Calculated properties

Crystal, Symmetry, System, Theory, Remark, Calculated band gap Eg [eV]
scandium indium nitride ScIn2N3, "P-3m1, #164", -, r2SCAN+D3(BJ)-ATM, -, 1.69
nickel tin antimonide NiSnSb, "Pmn21, #31", "(100) slab, 10.3 Å film", HSE06, -, 0.00
Ga2AlSb3, Cmc21, "(100) surface, 13.0 Å film", PBEsol, -, 0.85
lithium barium bismuth oxide LiBa4Bi3O12, "Im-3m, #229", -, r2SCAN0, -, 2.93
(010)-oriented intermetallic HfTiNi2 surface, "P21/m, #11", 7.9 Å film, LDA, -, 0.00
indium zirconium iodide In2ZrI6, "R-3, #148", "two-dimensional structure, 2 layers", HSE06, "doubtful: the run may have ended in a false, metastable or unconverged electronic or spin state", 1.97
Mg4AlSn, P4/mmm, "(101) surface, 3.9 Å film", HSE06, -, 0.00
KBa2SbO, C2/m, -, HSE06, -, 0.84
lead tin telluride PbSnTe2, "P4/mmm, #123", -, r2SCAN, -, 0.22
H4MnSOCl2, C2, -, HSE06, -, 4.59
tungsten molybdenum oxide WMo2O6, "P42/mnm, #136", "(100) slab, 4.9 Å film", HSE03, -, 0.00
(11-20)-oriented BaCdOS surface, "P63mc, #186", 10.4 Å film, r2SCAN+D3(BJ), -, 2.51